Computed values

## Ag3 Cu3 Sn2 [P4mm], under 10 GPa pressure
r2SCAN+D3(BJ) results
electronic density of states near the Fermi level (within about 0.2 eV): 0.268 states/eV per atom

## Pt2BeGe [Fm-3m]
r2SCAN meta-GGA results
electronic density of states near the Fermi level (within about 0.2 eV): 0.446 states/eV per atom
mean Fermi velocity ⟨vF⟩: 6.935 10⁵ m/s

## Co1 Fe1 Ni2 [P4mm]
r2SCAN meta-GGA results
electronic density of states near the Fermi level (within about 0.2 eV): 0.726 states/eV per atom
mean Fermi velocity ⟨vF⟩: 3.673 10⁵ m/s
spin polarisation in the vicinity of the Fermi level: -65.27 %
maximum spin magnetic moment on a single atom: 2.906 μB

## HfTa3NbC5 [I4mm], +1.5% biaxial strain in the (100) plane, other dimensions held
BLYP results
electronic density of states near the Fermi level (within about 0.2 eV): 0.322 states/eV per atom

## Na2ReMoO6 [R-3], +3.6% shear strain between [1-100] and [0001]
RPBE results
electronic density of states near the Fermi level (within about 0.2 eV): 0.282 states/eV per atom

## Bi1 Ge2 Sb1 Se5 [P3m1]
GGA-PBEsol results
electronic density of states near the Fermi level (within about 0.2 eV): 0.126 states/eV per atom

## GeGa2Se2Te2 [I-4m2]
GGA-PBEsol results
electronic density of states near the Fermi level (within about 0.2 eV): 0.377 states/eV per atom

## Al4 Au1 Cu1 [I422], -1% uniaxial deformation along [001]
GGA-PBEsol results
electronic density of states near the Fermi level (within about 0.2 eV): 0.333 states/eV per atom
strain energy: 0.898 meV per atom
stress along the uniaxial loading direction (positive for tension): -1.817 GPa

## beta-CoAl
GGA-PBE results
electronic density of states near the Fermi level (within about 0.2 eV): 0.446 states/eV per atom
mean Fermi velocity ⟨vF⟩: 3.049 10⁵ m/s

## Co1 Fe1 [R-3m], same cell size and shape as FePd
GGA-PBEsol results
electronic density of states near the Fermi level (within about 0.2 eV): 1.248 states/eV per atom
mean Fermi velocity ⟨vF⟩: 2.597 10⁵ m/s
spin polarisation in the vicinity of the Fermi level: -73.42 %
maximum spin magnetic moment on a single atom: 2.745 μB
observed: unstrained Co1 Fe1 (Pm-3m): ordered moment = 2.8 μB (for Fe, ordered alloy, approximate, neutron diffraction and magnetization)

## CaZrGe2Si2 [Imm2], on the lattice of BaZrGe2Si2
GGA-PBE results
remark: doubtful
electronic density of states near the Fermi level (within about 0.2 eV): 0.478 states/eV per atom

## Cr1 N2 W1 [Pmm2], -2% uniaxial deformation along [010]
GGA-PBE results
electronic density of states near the Fermi level (within about 0.2 eV): 0.634 states/eV per atom
mean Fermi velocity ⟨vF⟩: 3.267 10⁵ m/s
strain energy: 7.416 meV per atom
stress along the uniaxial loading direction (positive for tension): -13.13 GPa

## Nb1 Te4 W1, freestanding sheet, in-plane strain: +3%, biaxial
DFT-LDA results
remark: doubtful: the average over energy may be far from the value at the Fermi level itself, and can even change the other way
electronic density of states near the Fermi level (within about 0.2 eV): 0.690 states/eV per atom

## C15 CaAl2 [Fd-3m], +3% biaxial strain in the (001) plane, other dimensions held
GGA-PBEsol results
electronic density of states near the Fermi level (within about 0.2 eV): 0.469 states/eV per atom
strain energy: 16.24 meV per atom
half-trace of the in-plane stress tensor (compression negative): 3.866 GPa

## Pt1 Si4 Ti1 [Amm2]
DFT-LDA results
electronic density of states near the Fermi level (within about 0.2 eV): 0.512 states/eV per atom

## Cu1 O2 Zn1 [P-4m2]
DFT-LDA results
electronic density of states near the Fermi level (within about 0.2 eV): 0.448 states/eV per atom
mean Fermi velocity ⟨vF⟩: 2.218 10⁵ m/s
spin polarisation in the vicinity of the Fermi level: -79.49 %
maximum spin magnetic moment on a single atom: 0.547 μB

## Ni1 Se1 [F-43m]
DFT-LDA results
electronic density of states near the Fermi level (within about 0.2 eV): 0.941 states/eV per atom
mean Fermi velocity ⟨vF⟩: 5.585 10⁵ m/s
modulus of rigidity (Hill average): 12.74 GPa
modulus of elasticity (Hill average): 36.85 GPa
elastic modulus C11: 126.1 GPa
elastic modulus C12: 110.1 GPa

## Fe1 Nd1 S3 [Pm-3m]
GGA-PBEsol results
electronic density of states near the Fermi level (within about 0.2 eV): 2.181 states/eV per atom
spin polarisation in the vicinity of the Fermi level: 37.22 %
maximum spin magnetic moment on a single atom: 3.114 μB

## N5 V3 Zr2 [R-3m]
GGA-PBEsol results
remark: doubtful
electronic density of states near the Fermi level (within about 0.2 eV): 0.705 states/eV per atom

## ordered Ta0.25Nb0.75N [Pmm2], (001) in-plane biaxial strain of -2%
GGA-PBE results
electronic density of states near the Fermi level (within about 0.2 eV): 0.198 states/eV per atom
half-trace of the in-plane stress tensor (compression negative): -13.98 GPa

## TiWN2 [P4/mmm]
GGA-PBE results
electronic density of states near the Fermi level (within about 0.2 eV): 0.506 states/eV per atom

## Ca1 Li1 Pb1 [P-6m2]
AM05 results
electronic density of states near the Fermi level (within about 0.2 eV): 0.400 states/eV per atom

## Bi1 Co1 Cu1 Sn1 [P3m1], same cell size and shape as AuCuSnBi
GGA-PBE results
electronic density of states near the Fermi level (within about 0.2 eV): 0.832 states/eV per atom
spin polarisation in the vicinity of the Fermi level: -22.11 %
maximum spin magnetic moment on a single atom: 0.617 μB

## Nb3In [Pm-3n]
PW91 results
electronic density of states near the Fermi level (within about 0.2 eV): 1.544 states/eV per atom